Simulation summary

4H-BaRhO<sub>3</sub>, (10-11) facet, terminated by O (out of BaO<sub>3</sub>), with Ba beneath and, on the other side, terminated by BaO<sub>2</sub> (out of BaO<sub>3</sub>), with Ba beneath by DFT (r2SCAN) → mean surface energy 1.02 J/m², mean tensile surface stress averaged over directions 0.5 N/m
rhombohedral Ti<sub>2</sub>AlN (space group R3m, #160), (01-12) facet, Al-terminated, with Ti beneath and, on the other side, Ti-terminated, with N, Ti and Al beneath by DFT (r2SCAN) → mean surface energy 1.92 J/m², mean tensile surface stress averaged over directions 0.8 N/m
La3BiO7 (space group Cmcm), (001) surface, ending in 2 O over LaBi and, on the other side, ending in La2O3 over 2 O by DFT (r2SCAN) → mean surface energy 1.06 J/m², filled surface states above valence top 0.43 eV, mean tensile surface stress averaged over directions 0.5 N/m
cubic NdOs<sub>4</sub>P<sub>12</sub> (space group Im-3, #204), (110) facet, terminated by 2 P, with Os<sub>2</sub>P<sub>2</sub> beneath and, on the other side, P-terminated, with 2 P beneath by DFT (r2SCAN) → mean surface energy 1.68 J/m², mean tensile surface stress averaged over directions -0.4 N/m
triclinic In<sub>5</sub>SnSb<sub>3</sub>Te (space group P1, #1), (010) facet, terminated by a half layer of Sn, with In beneath by r2SCAN+rVV10 → mean surface energy 0.64 J/m², mean tensile surface stress averaged over directions 1.0 N/m
orthorhombic VCr<sub>2</sub>C<sub>2</sub> (space group Cmcm, #63), (001) facet, VC-terminated, with Cr beneath and, on the other side, Cr-terminated, with C beneath by DFT (r2SCAN) → mean surface energy 2.38 J/m², mean tensile surface stress averaged over directions 1.5 N/m
monoclinic Ca<sub>2</sub>MnNbO<sub>6</sub> (space group P2<sub>1</sub>/c, #14), (001) facet, Ca<sub>2</sub>O<sub>2</sub>-terminated, with 2 O beneath and, on the other side, terminated by 2 O, with MnNb beneath by DFT (r2SCAN) → mean surface energy 1.22 J/m², mean tensile surface stress averaged over directions 2.4 N/m
orthorhombic TmRhGe (space group Pnma, #62), (100) facet, terminated by 2 Tm, with Rh beneath and, on the other side, Rh-terminated, with Ge beneath by DFT (r2SCAN) → mean surface energy 1.71 J/m², mean tensile surface stress averaged over directions 1.8 N/m
La3Ni2P2N3 (space group I4/mmm), (103) surface, ending in La over Ni and, on the other side, ending in La over La and Ni by DFT (r2SCAN) → mean surface energy 1.61 J/m², mean tensile surface stress averaged over directions 0.1 N/m
rhombohedral Sr<sub>2</sub>Rh<sub>3</sub>Ir (space group R-3m, #166), (01-12) facet, terminated by 2 Rh, with Sr beneath and, on the other side, Sr-terminated, with RhIr beneath by DFT (r2SCAN) → mean surface energy 1.45 J/m², mean tensile surface stress averaged over directions 1.7 N/m
rhombohedral Sc<sub>3</sub>ZrAl<sub>8</sub> (space group R3m, #160), (10-11) facet, terminated by a half layer of Al, with Sc, 3 Al, Sc, Al and Zr beneath and, on the other side, terminated by a half layer of Al, with Sc, 3 Al and Zr beneath by DFT (r2SCAN) → mean surface energy 1.55 J/m², mean tensile surface stress averaged over directions 1.6 N/m
rhombohedral Ca<sub>4</sub>Ag<sub>3</sub>Bi (space group R-3m, #166), (10-11) facet, Ca-terminated, with Ag beneath and, on the other side, Ag-terminated, with Ca beneath by DFT (r2SCAN) → mean surface energy 0.77 J/m², mean tensile surface stress averaged over directions 0.5 N/m
tetragonal Zr<sub>8</sub>Pd<sub>3</sub>Zn (space group P4/mmm, #123), (100) facet, terminated by a half layer of Zr<sub>4</sub>Pd<sub>2</sub>, with Zr<sub>4</sub>PdZn beneath by DFT (r2SCAN) → mean surface energy 2.00 J/m², mean tensile surface stress averaged over directions 1.9 N/m
cubic ScRh<sub>2</sub>Al (space group Fm-3m, #225), (111) facet, Sc-terminated, with Rh beneath and, on the other side, Rh-terminated, with Al beneath by DFT (r2SCAN) → mean surface energy 2.32 J/m², mean tensile surface stress averaged over directions 2.7 N/m
MnIr2 (space group Cm), (001) surface, ending in Ir over Ir and Ir and, on the other side, ending in Mn over Ir by DFT (r2SCAN) → mean surface energy 2.53 J/m², mean tensile surface stress averaged over directions 3.8 N/m
monoclinic Cr<sub>3</sub>Se<sub>4</sub>, (001) facet, Cr-terminated, with Se beneath and, on the other side, Se-terminated, with Cr beneath by DFT (r2SCAN) → mean surface energy 0.87 J/m², mean tensile surface stress averaged over directions 0.9 N/m